Task: estimate the r²SCAN+SOC + Boltzmann transport with a constant relaxation time result for L21 YPd$_{2}$Sn (cell and coordinates from the r²SCAN meta-GGA) (remark: the same calculation in r2SCAN missed its lab check on Hall coefficients for a constant mean free path; the lattice has imaginary phonons at 295 K in one or more functionals).
Answer: initial slope dρ_H/dB of the ordinary Hall resistivity at 295 K (negative if electron-like) 3.92 ×10⁻¹⁰ m³/C

Task: estimate the HSE06 + Boltzmann transport with a constant relaxation time result for Li$_{2}$La$_{2}$Ge$_{3}$ (space group Cmcm) (r2SCAN-relaxed structure, a < c < b) (remark: the same calculation in r2SCAN missed its lab check on Hall coefficients for a constant mean free path; a component's sign depends on the scattering that is assumed; so anisotropic that a polycrystal's value can lie far from the mean).
Answer: ordinary low-field Hall coefficient R$_{H}$ for B ∥ a at 295 K (negative for electrons) 3.47 ×10⁻¹⁰ m³/C, ordinary Hall coefficient R$_{0}$ at 295 K in a weak field parallel to b (negative for electron-like carriers) 32.9 ×10⁻¹⁰ m³/C, low-field ordinary Hall coeff. (295 K, B ∥ c, n-type negative) 60.2 ×10⁻¹⁰ m³/C and ordinary Hall coefficient R$_{0}$ in the weak-field limit at 295 K, averaged over directions (negative for electron-like carriers) 32.2 ×10⁻¹⁰ m³/C

Q: What does HSE06 + Boltzmann transport with a constant relaxation time give for PbNbS$_{2}$ (space group P6$_{3}$/mmc) (cell and coordinates from the r²SCAN meta-GGA) (remark: the same calculation in r2SCAN missed its lab check on Hall coefficients for a constant mean free path; so anisotropic that a polycrystal's value can lie far from the mean)?
A: The ordinary low-field Hall coefficient R$_{H}$ for B ∥ a at 295 K (negative for electrons) is 3.00 ×10⁻¹⁰ m³/C, the low-field ordinary Hall coeff. (295 K, B ∥ c, n-type negative) is 1.28 ×10⁻¹⁰ m³/C and the ordinary Hall coefficient R$_{0}$ in the weak-field limit at 295 K, averaged over directions (negative for electron-like carriers) is 2.43 ×10⁻¹⁰ m³/C.

Q: What does r²SCAN + Boltzmann transport with electron-phonon scattering give for CsCl-type LuCd (space group Pm-3m) (remark: this method missed its lab check on Hall coefficients for a constant mean free path)?
A: The initial slope dρ_H/dB of the ordinary Hall resistivity at 295 K (negative if electron-like) is -0.354 ×10⁻¹⁰ m³/C and the phonon-limited Hall mobility μ$_{H}$ at 295 K is 2.3 cm²/(V s).